Calculated properties

Compound & Case & Functional & v = 0 → 1 transition wavenumber in this mode's one-dimensional anharmonic potential [cm-1] & Anharmonic v = 0 → 2 transition wavenumber [cm-1] & Anharmonic fundamental wavenumber with deuterium substituted for both hydrogen atoms [cm-1] & Frequency ratio r = ω_H/ω$_D$ including anharmonicity & Relative anharmonic correction to the harmonic frequency [%] \\
\hline
rhombohedral lanthanum aluminium oxide & hydrogen-hydrogen pair (H$_\text{i}$–H$_\text{i}$), charge 0, Ci symmetry, local vibrational mode: the highest of 5, mainly a stretch of H-H & r2SCAN & 3685 & 7099 & 2664 & 1.384 & -6.8 \\